According to r2SCAN+rVV10, polar Pca2₁ ZrO2 containing Lu on 6.25% of cation sites together with compensating O-site vacancies on 1.56% of O sites (clamped to the polar phase's (111) plane at 0% biaxial strain, in its own lowest orientation, one quasi-random Zr30Lu2O63 cell) has an average Bader charge of Lu of 2.21 e, an average Bader charge of Zr of 2.69 e and an average Bader charge of O of -1.35 e.